We ran HSE12 on orthorhombic NbGe2 [#62] and found that its density of states within about 0.4 eV of the Fermi energy is 0.386 states/eV per atom. We ran DFT (LDA) on monoclinic Pd3TiTeSe7 [#8] and found that its density of states within about 0.4 eV of the Fermi energy is 0.396 states/eV per atom. When orthorhombic ScZr5Co6 [#71] (spins ferromagnetic) is calculated with DFT-PBEsol, the density of states within about 0.4 eV of the Fermi energy is 0.997 states/eV per atom, the spin polarisation in the vicinity of the Fermi level is -2.06 % and the maximum local spin moment is 0.456 μB. We ran DFT-PBEsol on tetragonal Fe7Au9 [#139] (remark: not the ground state) and found that its density of states within about 0.4 eV of the Fermi energy is 0.904 states/eV per atom, its spin polarisation in the vicinity of the Fermi level is -4.91 % and its maximum local spin moment is 3.118 μB.